{"compound": "lanarkite (Pb₂SO₅)", "system": "-3% uniaxial strain along [010]", "method": "PBE", "remark": "doubtful", "hole mass (harmonic mean over directions) [m_e]": 2.160}
{"compound": "Hf₃GeSn₂", "space_group": "P6̄m2", "method": "PBE", "remark": "doubtful", "lattice constant c [Å]": 10.40}
{"compound": "ordered Si₀.₅Ge₀.₅", "space_group": "P2₁/m", "system": "+2.4% biaxial strain in the (001) plane, other dimensions held", "method": "PBE", "mean distance to the nearest neighbour [Å]": 2.427, "shortest distance from Si to its first shell of neighbours [Å]": 2.394, "longest distance from Si to its first shell of neighbours [Å]": 2.480}
{"compound": "NiDySb", "space_group": "F4̄3m", "method": "LDA", "density of states within about 0.2 eV of the Fermi level [states/eV per atom]": 3.547, "mean Fermi velocity [10⁵ m/s]": 0.318, "spin polarisation near the Fermi level [%]": -96.98, "largest spin moment on one atom [μB]": 4.719}